CsSrCl3 [P4/mbm], Br substituting for Cl (2-fold site), 1 in 18
functional: HSE06 hybrid DFT
unit cell dimension a: 7.898 angstrom
lattice parameter c: 5.821 angstrom
average nearest-neighbor distance at the 2-coordinate dopant site: 3.016 angstrom
change in cell volume per atom: 0.670 %

tungsten aluminum oxide WAlO4 [P21/c], (010) face, film 9.0 angstroms in thickness
functional: PET-MAD-S 1.6 (machine-learned potential)
γ_surf: 1.2 J/m^2

scandium arsenide ScAs [P63/mmc], neutral interstitial As (As_i), 32-atom supercell, Sc-rich conditions
functional: DFT (PBEsol)
E_f: 4.3 eV

intermetallic Mg5La2Y [I4/mmm]
functional: MS-PBEl
remark: doubtful: it includes the strain energy of another functional's geometry
formation enthalpy: -0.1 eV/atom

Cd3HgS4 [P-43m]
functional: r2SCAN meta-GGA
calculated widest gap in the density of states around E_F: 1.046 eV
calculated energy of the lowest unoccupied state relative to the highest occupied state: 1.046 eV

intermetallic V4CrIr5 [P4/mmm], (101) face, film 10.7 angstroms in thickness
functional: r2SCAN meta-GGA
near-Fermi-level density of states (DOS, window half-width ≈ 0.2 eV): 0.901 states/eV per atom

ZrNi2Ge3 [I4/mmm], (101) surface, 7.7 Å film
functional: r2SCAN meta-GGA
near-Fermi-level density of states (DOS, window half-width ≈ 0.2 eV): 0.631 states/eV per atom

tantalum niobium germanide TaNb2Ge6 [C222], (001) face, film 20.2 angstroms in thickness
functional: rev-vdW-DF2
calculated VBM–CBM gap: 0.0 eV